Simulation summary

Within HSEsol, Be2In3Al2Si2N9 (Pna21) is found to have a net magnetization of 0.00 μB/atom.

Within DFT-r2SCAN, MoRh$_{2}$ (Cmcm) is found to have a net magnetization of 0.00 μB/atom.

ZnSc$_{5}$GaAl$_{4}$O$_{16}$ (C2/m) was studied in DFT-r2SCAN, where its net magnetization equals 0.00 μB/atom.

Within DFT-r2SCAN, MoNiP2 (P63/mmc) is found to have a net magnetization of 0.00 μB/atom.

LiSrScN2 (P21/c) was studied in DFT-r2SCAN, where its net magnetization equals 0.00 μB/atom.

TlYThTe4 (P2/m) was studied in r²SCAN+rVV10, where its net magnetization equals 0.00 μB/atom.

Within r²SCAN+rVV10, RaBi2Te4 (Pnma) is found to have a net magnetization of 0.00 μB/atom.

K2ZnZrSeS3 (P1) was studied in DFT-r2SCAN, where its net magnetization equals 0.00 μB/atom.

Within HSEsol, Al$_{3}$TeS$_{2}$ (Cm) is found to have a net magnetization of 0.00 μB/atom.

infinite-layer CaCuO$_{2}$ was studied in r²SCAN+U, where its net magnetization equals 0.00 μB/atom.

ordered Sn$_{0.5}$Ge$_{0.5}$ClF$_{2}$ (Cm) was studied in optB86b-vdW, where its net magnetization equals 0.00 μB/atom.

Within DFT (LDA), Th2NiN (Cmcm) is found to have a net magnetization of 0.00 μB/atom.

Ga$_{2}$SnO$_{4}$ (Ama2) was studied in DFT-HSE06, where its net magnetization equals 0.00 μB/atom.

NaLaCo$_{2}$O$_{5}$ (P2$_{1}$/m) was studied in DFT-r2SCAN, where its net magnetization equals 0.00 μB/atom.

Within DFT-r2SCAN, NaCd$_{3}$O$_{4}$ (Pm$\bar{3}$m) (remark: the magnetic order is undecided) is found to have a net magnetization of 0.08 μB/atom.

SrSiN$_{2}$ (P2$_{1}$/c) was studied in DFT-r2SCAN, where its net magnetization equals 0.00 μB/atom.